| Crystal | Space group | Functional | Result |
|---|---|---|---|
| rhombohedral CoPd₃ | R-3m | r2SCAN meta-GGA | electron occupation of the 3d subshell per cobalt atom 7.6; Co 3d-band center vs. E_F (occupied states) -2.80 eV; electron occupation of the 4d subshell per palladium atom 9.3; Pd 4d-band center vs. E_F (occupied states) -2.83 eV |
| tetragonal AgCa₂Ga₇ | P-4m2 | r2SCAN meta-GGA | electron occupation of the 4d subshell per silver atom 9.7; Ag 4d-band center vs. E_F (occupied states) -5.41 eV; electron occupation of the 4s subshell per gallium atom 1.1; Ga 4s-band center vs. E_F (occupied states) -6.82 eV; electron occupation of the 4p subshell per gallium atom 2.4; Ga 4p-band center vs. E_F (occupied states) -3.44 eV |
| hexagonal In₃La₂Mg₆ | P-62m | r2SCAN meta-GGA | electron occupation of the 5d subshell per lanthanum atom 2.3; La 5d-band center vs. E_F (occupied states) -1.44 eV; electron occupation of the 4f subshell per lanthanum atom 0.1; La 4f-band center vs. E_F (occupied states) -0.87 eV; electron occupation of the 5s subshell per indium atom 1.5; In 5s-band center vs. E_F (occupied states) -5.58 eV |
| monoclinic CaPdSe₃U | P2₁/m | r2SCAN meta-GGA | electron occupation of the 4d subshell per palladium atom 9.3; Pd 4d-band center vs. E_F (occupied states) -2.61 eV; electron occupation of the 6d subshell per uranium atom 2.4; electron occupation of the 5f subshell per uranium atom 3.0; U 5f-band center vs. E_F (occupied states) -0.85 eV; electron occupation of the 4p subshell per selenium atom 4.7 |
| Ba4Nb2TeO12 | R3m | r2SCAN meta-GGA | electron occupation of the 5p subshell per tellurium atom 1.3; mean energy of the filled tellurium 5p states measured from the valence band edge -4.88 eV; electron occupation of the 2p subshell per oxygen atom 5.1; mean energy of the filled oxygen 2p states measured from the valence band edge -1.90 eV |
| orthorhombic Ga₃MnV₁₂ | Pmmm | r2SCAN meta-GGA | electron occupation of the 4p subshell per gallium atom 2.7; Ga 4p-band center vs. E_F (occupied states) -2.92 eV |
| LiAu3TiTe4 | P-43m | r²SCAN+rVV10 | electron occupation of the 5d subshell per gold atom 9.7; mean energy of the filled gold 5d states measured from the valence band edge -4.34 eV; electron occupation of the 3d subshell per titanium atom 2.9; mean energy of the filled titanium 3d states measured from the valence band edge -2.05 eV; electron occupation of the 5s subshell per tellurium atom 1.8; mean energy of the filled tellurium 5s states measured from the valence band edge -11.86 eV |
| trigonal Se₂Te | P-3m1 | r²SCAN+rVV10 | electron occupation of the 5s subshell per tellurium atom 2.0; mean energy of the filled tellurium 5s states measured from the valence band edge -11.52 eV; electron occupation of the 5p subshell per tellurium atom 3.2; electron occupation of the 4p subshell per selenium atom 4.4; mean energy of the filled selenium 4p states measured from the valence band edge -2.61 eV |
| trigonal CsF₆LiPb | P312 | r2SCAN meta-GGA | electron occupation of the 2p subshell per fluorine atom 5.6; mean energy of the filled fluorine 2p states measured from the valence band edge -0.90 eV |
| MnSO4·5H2O | P-1 | r²SCAN+U+rVV10 | electron occupation of the 2p subshell per oxygen atom 5.0; mean energy of the filled oxygen 2p states measured from the valence band edge -4.85 eV |
| C13H9FN2O4 | P21 | r²SCAN+rVV10 | electron occupation of the 2p subshell per carbon atom 2.5; mean energy of the filled carbon 2p states measured from the valence band edge -4.99 eV; electron occupation of the 1s subshell per hydrogen atom 0.7; mean energy of the filled hydrogen 1s states measured from the valence band edge -5.27 eV; electron occupation of the 2p subshell per oxygen atom 4.6; mean energy of the filled oxygen 2p states measured from the valence band edge -3.03 eV |
| PuIBrCl | Imm2 | r²SCAN+rVV10 | electron occupation of the 6d subshell per plutonium atom 1.8; electron occupation of the 5f subshell per plutonium atom 5.3; mean energy of the filled plutonium 5f states measured from the valence band edge -0.66 eV; electron occupation of the 5p subshell per iodine atom 5.1; mean energy of the filled iodine 5p states measured from the valence band edge -2.01 eV; electron occupation of the 4p subshell per bromine atom 5.2 |